Crystal & Space group & System & Theory & Remark & Result \\
\hline
1T-TaS2 & P-3m1, No. 164 & two-dimensional (2D) nanosheet, 5-layer & r2SCAN+D3(BJ) & - & average DOS within approximately ±0.2 eV of the Fermi level 0.514 states/eV per atom \\
CoTeO3 & Pnma, No. 62 & - & HSE06 hybrid DFT & not the ground state & calculated band gap 3.67 eV \\
lanthanum copper gallium germanide LaCu2GaGe & P4/nmm, No. 129 & (100) surface plane, t_film = 4.2 Å & HISS & - & calculated band gap 0.00 eV \\
Fr2NiH4 & I4/mmm & - & HSE06 hybrid DFT & - & cell volume per atom 24.6 Å3/atom \\